DFT results

According to r2SCAN+rVV10, ordered MgTe0.25Se0.75 (Pmn21) has a bulk modulus of 47 GPa.
At the DFT-HSE06 level, Cu2SiSe3 (Imm2) shows a mean atomic volume of 21.0 Å³ per atom.
According to DFT-r2SCAN, the Sc4SeS4(31-2) surface (C2/m) (remark: on (31−2), N next to Sc, H to S) has an activation barrier Ea for NH3(ads) dissociation calculated with the r2SCAN functional of 1.64 eV, a dissociative adsorption barrier of gas-phase NH3 (r2SCAN) of 0.56 eV, a r2SCAN final-state (FS) energy of NH3 split into neighbouring adsorbates of 0.52 eV and a DFT-r2SCAN transition-state energy for bond cleavage in NH3 of 0.56 eV.
At the r2SCAN+U+rVV10 level, PbTi4Ge6MoF32 (Pm) (remark: the magnetic order is undecided) shows a magnetic moment per atom of 0.09 μB/atom.
According to DFT-PBEsol, NbZr2CTe (Cmcm) has a mean atomic volume of 17.6 Å³ per atom.
At the DFT-r2SCAN level, Sn2Ta13C12 (R-3m) shows a magnetic moment per atom of 0.00 μB/atom.
At the r2SCAN+rVV10 level, the Ca7Ba11B12N24(100) surface (C2/m) shows an E_surf of 1.20 J/m2.
According to DFT-r2SCAN, the Bi2CaO4(111) surface (P42/mbc) (remark: perhaps lowered by a distortion) has an E_surf of 0.53 J/m2.
At the DFT-r2SCAN level, Bi2AgTe4 (C2/m) shows a magnetic moment per atom of 0.00 μB/atom.
According to PBE0, Mo14V14O76Se (R3) has an Eg (PBE0) of 2.17 eV.
At the r2SCAN+rVV10 level, MnW7Se16 (P-6m2) (remark: the magnetic order is undecided) shows a max. atomic moment of 3.08 Bohr magnetons, a magnetic polarization J of 0.02 T, a magnitude of the spin polarization at the Fermi level of 100 % and an E(lowest non-FM order) − E(FM) of -0.1 meV per magnetic atom.
At the DFT-HSE06 level, Mo3HSF23 (P42mc) shows a theoretical bandgap energy of 4.93 eV.
At the r2SCAN+rVV10 level, ordered SbTe0.5Se2.5 (Cmcm) shows an E_f of -0.06 eV per atom.
According to DFT-PBEsol, Hg2Pt2Rh2Mg3H (I4/mmm) has a mean atomic volume of 14.9 Å³ per atom.
According to DFT-r2SCAN, the Ir3Y5(211) surface (P4/ncc) (remark: on (211), C next to Y, H to Ir and Y) has a dissociative adsorption barrier of gas-phase CH4 (r2SCAN) of 0.57 eV, an activation barrier Ea for CH4(ads) dissociation calculated with the r2SCAN functional of 0.82 eV, a DFT-r2SCAN transition-state energy for bond cleavage in CH4 of 0.57 eV and a r2SCAN final-state (FS) energy of CH4 split into neighbouring adsorbates of -0.97 eV.
According to DFT-r2SCAN, the Pd2Y(111) surface (Fd-3m) has an E_surf of 1.42 J/m2.
At the DFT-r2SCAN level, V2SrRb2O6 (I4/mmm) shows a mass density of 4.62 g/cm^3, an energy above the convex hull of competing phases of 140 meV/atom and a cohesive energy Ec of 5.22 eV per atom.
According to DFT-r2SCAN, Ni2ZrY (Amm2) has a mass density of 6.82 g/cm^3, an energy above the convex hull of competing phases of 53 meV/atom, a cohesive energy Ec of 5.14 eV per atom and a density of states at the Fermi level of 0.74 per eV per atom.
According to DFT-HSE06, InTlCl2 (Amm2) has a theoretical Eg (direct) of 2.17 eV.
According to DFT-r2SCAN, SnPbBe22Cu20Ni4 (Amm2) has a Wulff shape elongation of 1.01, an ECS flatness of 7.56, a surface area fraction of the dominant form on the equilibrium crystal shape of 79 %, a weighted surface energy of the Wulff shape of 0.56 J/m2 and an E_form (5 nm NP) of -0.044 eV per atom.
At the DFT-r2SCAN level, K5Mo4SbO16 (P-1) shows a G-modulus of 14 GPa and an elastic modulus of 37 GPa.
According to DFT-r2SCAN, Ni2Mn (I41/amd) (remark: the magnetic order is undecided) has a magnetic moment per atom of 1.63 μB/atom.
According to DFT-r2SCAN, TiBa2GeO6 (Fm-3m) has a self-trapping energy of the hole polaron of 0.32 eV and a STH level depth of 1.18 eV.
According to DFT-HSE06, Al29In6P36H3 (P3m1) has a theoretical band gap including spin-orbit coupling of 2.49 eV.